r²SCAN predicts that AgCrO5V (space group No. 31) has a maximum spin magnetic moment on a single atom of 2.010 Bohr magnetons.
GGA-PBEsol predicts that C-type O3Y2 (-3% biaxial strain in the (001) plane, other dimensions held) has an electron band mass of 0.55 m_e.